First-principles data

C DB (3 Si back-bonds) with B on the C site, Al2O3/4H-SiC(0001) near-interface, 1.1 Å into the 4H-SiC from interface 2, the C face, (000-1), of 4H-SiC against Al2O3 | r2SCAN (remark: one site in one model; not checked against measurements) | passivation reaction energy (negative if exothermic) exchanging atoms with α-rhombohedral B and graphite (Fermi level at mid-gap of 4H-SiC) 1.50 eV